Simulation summary

reaction Cu(P(CH3)3)(acac)(g) + 3 Al(C2H5)3(g) → CuAl2(s) + Al(C2H5)2(acac)(g) + P(CH3)3(g) + 7 C2H4(g) + 7/2 H2(g), acac: acetylacetonate
functional: RPBE//rev-vdW-DF2
remark: this method missed its lab check, putting depositions too far uphill
electronic reaction energy: 2.96 eV
reaction free energy with each gas at 1 bar (200 °C): -3.05 eV
reaction free energy with each gas at 1 bar (300 °C): -4.10 eV
reaction free energy with each gas at 1 bar (400 °C): -5.14 eV